Calculated properties

tetragonal Y2Co3AlGe4 [P-4m2], In-on-Al substitution, on 1 of 4 sublattice sites
functional: r2SCAN
remark: doubtful: the cells may be in different spin or electronic states, so their differences needn't come from the stated change
DOS near EF (about ±0.4 eV): 0.480 states/eV per atom
near-EF spin polarization: -10.54 %
cell spin magnetic moment: 4.974 μ_B
largest local spin magnetic moment μ_spin: 1.538 μ_B